First-principles data

Task: estimate the r2SCAN meta-GGA result for Si: the Si(001) surface with 2 P and 4 H added, structure 0c4691.
Answer: energy from the start -4.47 eV

Task: estimate the r2SCAN meta-GGA result for intermetallic Li2URh2 (I4/mmm, #139).
Answer: energy of formation -0.4 eV/atom

Q: What does r2SCAN+D4 give for AuOF (C2/c, #15)?
A: The density is 8.87 g/cm³ and the energy above competing phases is 19 meV/atom.

Task: estimate the r2SCAN meta-GGA result for KNa5O3 (potassium sodium oxide) (P4/nmm, #129).
Answer: net moment 0.0 μB/atom